crystal; space group; case; method; remark; result
V2N; P-31m; Cd migration by the interstitial mechanism; DFT (r2SCAN); -; "Q_B(Cd, TS) from Bader charge analysis -0.14 e; m_Cd at the TS 0 μB; defect relaxation volume in the saddle-point configuration 18.3 Å^3; nearest cadmium-vanadium distance at the transition state 2.27 Å; nearest cadmium-nitrogen distance at the transition state 2.53 Å"
tetragonal magnesium fluoride; -; Zn at the Mg position; hybrid DFT (HSE06); this charge state isn't settled; Zn dopant offset from the lattice site at q = -2 0.92 Å
polar orthorhombic (Pca21) HfO2 with La on 3.12% of the cation sites and H on 1.56% of the anion sites; -; stress-free, one quasi-random Hf31LaO63H cell, uniform polarization reversal with the polar and spacer layers swapping roles; DFT (LDA); "the same calculation in r2SCAN+rVV10 missed its lab check; another path to the same state is lower; real films switch at far lower fields"; "intrinsic coercive field for forward switching, from the steepest slope of the energy path 21.4 MV/cm; intrinsic coercive field from the maximum slope of the switching path, backward 19.5 MV/cm"
an N vacancy with added 2 H near the interface of Si3N4 on the polar faces of GaN; -; 1.5 Å into the amorphous Si3N4 from interface 1, the Ga face, (0001), of GaN against Si3N4; hybrid DFT (HSE06); "one site in one model; the passivant doesn't stay bonded at the defect; the defect moves or rebonds away from this site; this method missed its lab check"; +3/+1 trap level above the GaN valence band edge 1.11 eV
gallium nitride (GaN); -; pair made of Mg at the Ga position and Al at the Ga position, charge 0, spin 1/2, about C1 symmetry, nucleus: Ga with 4 N at 1.91 to 1.96 Å, 1.91 Å from the atom with the most spin, the higher in isotropic coupling's size of 2 such; hybrid DFT (HSE06); "may not be the lowest state of this charge; not fully relaxed; the cell is far too small for this state"; "C_Q(⁶⁹Ga) -10.0 MHz; EFG asymmetry parameter η 0.04; Voronoi atomic spin population ρ -0.002 electrons; s-orbital spin population in the atom's PAW sphere -0.002 electrons; p-orbital spin population in the atom's PAW sphere -0.002 electrons; N_d↑ − N_d↓ in the atom's PAW sphere 0.003 electrons"
single Cd atom on unsupported 1H-phase MoSe2 monolayer with a Mo vacancy and three of the Se atoms bonded to it also missing, cut from the upper face; -; adsorption from the upper side, 77 sheet atoms per supercell; r2SCAN+rVV10; -; "E_HOMO vs. vacuum level on the side with the atom -5.40 eV; lowest unoccupied level relative to vacuum on the atom side -4.71 eV"
unfunctionalized AlN(10-10); -; ordered monolayer of the alcohol C10H5F17O (R-OH → RO* + H*, R = 1H,1H,2H,2H-perfluorodecyl, H* on a surface anion), molecular coverage 2.16 nm⁻², 1 per periodic cell; r2SCAN+rVV10 on rev-vdW-DF2 geometries; "this kind of calculation missed its lab check; such changes were mostly too negative"; Φ_coated − Φ_uncoated (step in E_vac at zero band bending) -0.36 eV
decomposition of adsorbed SiF3CH3 to adsorbed CH3 and adsorbed SiF3 on the Pt(111) surface; -; -; harmonic transition-state theory on r2SCAN+rVV10//rev-vdW-DF2; the same calculation in rev-vdW-DF2 missed its lab check on barriers; "log10 of the rate constant of the forward reaction in s⁻¹ at 200 °C 0.6; log10 of the rate constant of the forward reaction in s⁻¹ at 300 °C 2.4; log10 of the rate constant of the forward reaction in s⁻¹ at 400 °C 3.8; log10 of the site-normalized backward rate constant in s⁻¹ at unit coverages, 300 °C -6.1; log10 γ at 300 °C, γ = reaction probability per gas-surface collision -9.4"
zinc-blende GaP; F-43m; Ru on Ga's site, charge -1, spin 1, about C3v symmetry, nucleus: P with 1 Ru at 2.30 Å and 3 Ga at 2.33 to 2.37 Å, 2.3 Å from the atom with the most spin, mean of 3 alike; DD-PBE0 on HSE06 geometries; the ground state is unsure; Voronoi atomic spin population ρ 0.126 electrons
gas-phase dissociation Mg(NHMe)(NEtMe) → Mg(NHMe) + NEtMe; -; -; B2GP-PLYP-D3(BJ)//ωB97X-D3(BJ); not checked against measurements; dissociation energy at 0 K 2.93 eV
Al0.25Ga0.75N grown pseudomorphically on GaN(0001); -; "Ga atom (bonded to 4 N at 1.94 to 1.96 Å; 3.4 Å from the defect's centre; 1.6 Å into the GaN from the interface at the N face (000-1) of GaN) at interstitial H (charge +1; 2.8 Å into the GaN from the interface at the N face (000-1) of GaN) in a stack"; r2SCAN ΔSCF on HSE06 geometries; "atoms' shifts narrowly missed their lab check; one small model of the interface; the alloy is an ordered stand-in"; Ga 2p XPS peak shift towards higher binding energy from the mean peak position inside defect-free GaN 0.33 eV
the product complex of the gas-phase abstraction WH2Cp2 + O → WHCp2 + OH; -; triplet; r2SCAN-D4//ωB97X-D3(BJ); "not checked against measurements; strong spin-orbit coupling is left out"; relative enthalpy at 298 K (vs. separated reactants) -366.5 kJ/mol
exit-channel complex of the gas-phase Al(C2H5)(CH3)2 + Zn(C2H5)2 → Al(C2H5)2(CH3) + Zn(C2H5)(CH3) ligand exchange; -; 2S+1 = 1; PBE0-D3(BJ)//ωB97X-D3(BJ); not checked against measurements; relative enthalpy at 298 K (vs. separated reactants) -54.9 kJ/mol
alpha-quartz silica; -; pair made of Ge at the Si position and C at the Si position, total magnetic moment 0 μB for q = 0 and 1 μB for q = -1; HISS + one-dimensional multiphonon theory with HSE06 coupling; "one charge is never the lowest (negative U); one vibration describes it poorly; from an extrapolated curve; such values missed their lab check badly, and real capture can be far faster"; direct non-radiative multiphonon capture cross-section for electrons at 300 K, defect initially in charge state 0 1e-17 cm²
single F atom on pristine freestanding graphene; -; atom at the site where it lands; HSE06-D3(BJ) on r2SCAN+rVV10 geometries; the spin state depends on the k-mesh; total spin magnetic moment 1 μB
indium zinc oxide (amorphous, 5 In per 1 Zn); -; "H atom (neighbours In at 1.87 Å (which has 5 O), In at 1.94 Å (5 O), In at 2.33 Å (5 O); nearest O at 2.37 and 2.40 Å) at interstitial H (charge -1; as H on metal; nearest metals In at 1.9 Å, In at 1.9 Å, In at 2.3 Å, In at 3.0 Å and Zn at 3.6 Å)"; LAK on r2SCAN geometries; "such values missed their lab check, which had only other elements; a learned potential made the glass; usually not the lowest form at this charge"; "electric quadrupole coupling constant C_Q of the ²H nucleus -0.040 MHz; EFG asymmetry parameter η 0.74"
MgO; Fm-3m; Ga on Mg's site next to a vacancy of O, charge 0, spin 1/2, about C4v symmetry, nucleus: Mg with 6 O at 2.03 to 2.12 Å, 4.25 Å from the atom with the most spin, mean of 4 alike; hybrid DFT (HSE06); -; "e²qQ/h for ²⁵Mg -4.16 MHz; EFG asymmetry parameter η 0.05; Voronoi atomic spin population ρ 0.004 electrons; s-orbital spin population in the atom's PAW sphere 0.001 electrons; p-orbital spin population in the atom's PAW sphere 0.001 electrons"
alpha-alumina; -; pair made of Mg at the Al position and Hf at the Al position, charge +1, spin 1/2, about C1 symmetry, nucleus: O with 3 Al at 1.86 to 1.95 Å and 1 Mg at 2.10 Å, 2.71 Å from the atom with the most spin; hybrid DFT (HSE06); -; p-orbital spin population in the atom's PAW sphere 0.019 electrons
Ge(110) with a full top-site H termination (one H per top Ge atom) after adsorbing 1.5 H per nm²; -; removal of one surface atom as GeH4(g), surface unit cell of 1.36 nm²; RPBE//r2SCAN+rVV10; "not checked against measurements; a rebuilt layer, which a real surface needn't reach; an upper bound"; energy of removal at the most favourable site found, using surface ligands where any are needed 0.93 eV
clean (-111) surface of monoclinic ZrO2; -; ordered monolayer of the thiol C11H22S (R-SH → RS* + H*, R = undec-10-enyl, H* on a surface anion), molecular coverage 4.51 nm⁻², 2 per periodic cell; BEEF-vdW on rev-vdW-DF2 geometries; "not checked against measurements; protons moved, so the layer isn't quite the equation's product"; SAM formation energy per molecule vs the unfunctionalized surface and gas-phase precursor (negative if exothermic) -1.15 eV
Al(CH3)(ads) on Al3Ta(110) with Al termination and a precoverage of 17.2 Al/nm²; -; 1.4 nm² surface supercell; rev-vdW-DF2; -; "shortest bond from adsorbate Al to surface Al 2.72 Å; Al-C bond length of the adsorbed species 1.98 Å; C-H bond length of the adsorbed species 1.10 Å"
RhSi; Pnma; C migration by the interstitial mechanism, in the fastest direction, along [100], under 1 bar each of CH4 and H2, as if the solution stayed dilute and no compound formed; RPBE + harmonic transition-state theory on rescaled r2SCAN geometries and vibrations; not checked against measurements; "base-10 logarithm of the permeability in atoms per meter per second at 100 °C -43.0; base-10 logarithm of the permeability in atoms per meter per second at 400 °C -11.4; base-10 logarithm of the permeability in atoms per meter per second at 800 °C 3.4"
hafnium oxide (HfO2); Pca21; Sc at the Hf position, charge 0, spin 1/2, about C1 symmetry, nucleus: O with 3 Hf at 2.10 to 2.19 Å and 1 Sc at 2.31 Å, 2.77 Å from the atom with the most spin; hybrid DFT (HSE06); "a lower, rearranged state exists; the electron may be partly the host's own"; "isotropic hyperfine parameter a for ¹⁷O -4.01 MHz; anisotropic ¹⁷O hyperfine coupling constant b (A∥ = a + 2b) -4.01 MHz; nuclear quadrupole coupling constant of ¹⁷O -1.46 MHz; EFG asymmetry parameter η 0.35; Voronoi atomic spin population ρ 0.020 electrons; s-orbital spin population in the atom's PAW sphere 0.001 electrons"
rhombohedral bismuth telluride; -; interstitial Ru atom; r2SCAN+rVV10; "the spin is unsure; a lower state may be missing"; "number of unpaired electrons per defect of charge +3 1; number of unpaired electrons per defect of charge +2 0.0; number of unpaired electrons per defect of charge +1 1; number of unpaired electrons per defect of charge 0 2; number of unpaired electrons per defect of charge -2 0.0; m_loc(Ru), q = +3, PAW-sphere projection 0.72 μB"
gaseous SiEt4; -; name: tetraethylsilane; G0W0@ωB97X-D3(BJ)//ωB97X-D3(BJ); -; "binding energy of occupied level 1, counted from the highest, with levels of like energy grouped 10.1 eV; binding energy of occupied level 2, counted from the highest, with levels of like energy grouped 12.1 eV; binding energy of occupied level 3, counted from the highest, with levels of like energy grouped 12.5 eV; binding energy of occupied level 4, counted from the highest, with levels of like energy grouped 12.7 eV; binding energy of occupied level 5, counted from the highest, with levels of like energy grouped 13.0 eV; binding energy of occupied level 6, counted from the highest, with levels of like energy grouped 13.3 eV"
4H-SiC; P63mc; Mg on Si's site next to Si on C's site, on the quasi-cubic site of C and the quasi-cubic site of Si, net spin 1 μB at charge -1 and 0 μB at charge -2; DD-r2SCAN; the pair isn't bound at some charges; "double acceptor level (−/2−) above E_v 2.55 eV; double acceptor level (−/2−) below E_c 0.95 eV"
individual Mg adatom at the Ag(111) B-step with triangular microfacets; -; -; transition-state theory on PBEsol with r2SCAN+rVV10's prefactor; the same calculation in r2SCAN+rVV10 missed its lab check on barriers; "hopping rate per path along the step edge, at its foot, at 25 °C 6.5e+08 s⁻¹; hopping rate per path along the step edge, at its foot, at 100 °C 3.4e+09 s⁻¹; hopping rate per path along the step edge, at its foot, at 250 °C 2.2e+10 s⁻¹; hopping rate per path along the step edge, at its foot, at 400 °C 6.4e+10 s⁻¹"
reaction Si2Cl6* → 2 SiCl3* on Si-terminated IrSi(011) (axes b < a < c) precovered with 3.8 PF3 per nm²; -; 1.57 nm² surface supercell; RPBE//rev-vdW-DF2; "only an estimate, as no saddle converged; the reactant is unbound in this method, so this means little"; activation barrier relative to the adsorbed reactant 4.61 eV
HZO (HfZrO4); Pc; pair made of an O vacancy and Sc at the Hf position, O site, CN = 2 Hf + 1 Zr, ⟨d⟩ = 2.11 Å, M = 0 μB (q = +1) and 1 μB (q = 0); hybrid DFT (HSE06); such values missed their lab check; "reorganization energy in charge state +1, from the optimized geometry of charge state 0 1.13 eV; dimensionless Huang–Rhys coupling constant S for the defect relaxing in charge state +1 from its charge 0 geometry 32; effective vibrational quantum ħΩ at charge +1 along the generalized coordinate Q between charge states +1 and 0 30 meV; reorganization energy in charge state 0, from the optimized geometry of charge state +1 1.07 eV; dimensionless Huang–Rhys coupling constant S for the defect relaxing in charge state 0 from its charge +1 geometry 30; effective vibrational quantum ħΩ at charge 0 along the generalized coordinate Q between charge states +1 and 0 30 meV"
β-Ga2O3; C2/m; N on O's site next to a vacancy of Ga, on the Ga site with 4 O neighbours at a mean 1.84 Å and the O site with 3 Ga neighbours at a mean 1.87 Å, net spin 2 μB at charge 0 and 1 μB at charge -1; r2SCAN + one-dimensional multiphonon theory with HSE06 coupling; "one charge is never the lowest (negative U); such values missed their lab check badly, and real capture can be far faster"; direct non-radiative multiphonon capture cross-section for electrons at 300 K, defect initially in charge state 0 1.7e-16 cm²
O vacancy with added N near the amorphous Al2O3/amorphous InGaZnO4 interface; -; depth in a-InGaZnO4 = 0.2 Å, relative to interface 1; HISS; "one site in one model; a lower structure may be missing; the defect moves or rebonds away from this site; includes a wider rearrangement of the stack; its depth differs with its charge; not checked against measurements"; "reaction energy for defect passivation using N2 molecules as source or sink of atoms, Fermi level at the middle of the amorphous InGaZnO4 band gap (exothermic negative) -0.77 eV; reaction energy of passivation by NH3 with release of 3/2 H2, Fermi level at midgap of amorphous InGaZnO4 (negative = exothermic) 0.45 eV"
Cl-covered Si0.5Ge0.5(100)(2×1) (two Cl per dimer, one on each atom); -; one impact of a neutral 50 eV Kr atom, normal-incidence trajectory, lateral offset 0.53 Å from Cl (2.0 Å above top) and 1.22 Å from Ge (at top), T = 0 K, depths from the top host atom (positive into the slab); r2SCAN molecular dynamics; one trajectory, not a mean; "ΔPE at 459.1 fs 18.30 eV; ΔPE at 543.1 fs 17.85 eV"